DFT results

| Formula | Symmetry | Case | Theory | Remark | Result |
|---|---|---|---|---|---|
| BaGaP₂O₈ | C2/m, monoclinic | Si replacing P, substituted fraction x = 1/6 | PBEsol | - | density of states within about 0.4 eV of the Fermi energy 0.745 states/eV per atom |
| Mn₃Cr₃Fe₅Si₅ | R3m, rhombohedral | - | PBEsol | doubtful | compression modulus 227 GPa |